SrTiN2 (P4/nmm), at 5 GPa
functional: PBEsol
remark: doubtful
ε∞ (isotropic average): 10.27
mean long-wavelength refractive index: 3.204

alpha-NaOH (Cmcm)
functional: PBE
ε∞ (isotropic average): 2.337
mean long-wavelength refractive index: 1.529
expt.: refractive index 1.472 (orthorhombic, at 589 nm, greatest principal value)

CdZnS₂ (P3m1), +2% uniaxial strain along [0001], other dimensions held
functional: PBEsol
remark: doubtful
ε∞ (isotropic average): 6.247
mean long-wavelength refractive index: 2.499

YScInN₃ (I4mm)
functional: PBE
remark: doubtful
ε∞ (isotropic average): 10.65
mean long-wavelength refractive index: 3.264